Calculated properties

thermal Ru ALD on Ru(10-15) using a Ru(EtCp)2/O3/H2 pulse sequence, doses: 10 Pa for 2 s then 100 Pa for 10 s then 100 Pa for 10 s, with 5 s purges / a mean-field microkinetic model on r2SCAN+rVV10//rev-vdW-DF2 (worse than guessing on published processes) (remark: this model missed its lab check; every site acts as a step edge in the model; the precursor already loosens a ligand as it lands; the model has no sink for the precursor's carbon, so any that stays limits growth; self-limited growth) / net growth per cycle (GPC) of Ru at 300 °C 1.5 atoms/nm² / net growth per cycle (GPC) of Ru at 400 °C 1.4 atoms/nm²
thermal ALD of RuSi on Ru/Si-terminated CsCl-type RuSi(110) from RuF5, then Si2H6, doses: 10 Pa for 2 s then 100 Pa for 10 s, with 5 s purges / a mean-field microkinetic model on optB88-vdW//rev-vdW-DF2 (worse than guessing on published processes) (remark: this model missed its lab check; saturation is unsure, as dense layers rebuild the surface; no growth of RuSi; that may be false, as this functional puts deposition too far uphill; the amount may depend on the film's assumed reach; a gap in growth may be false, as a full layer can jam in the model) / net growth per cycle (GPC) of Ru at 300 °C 0.10 atoms/nm² / net growth per cycle (GPC) of Si at 300 °C 0.16 atoms/nm²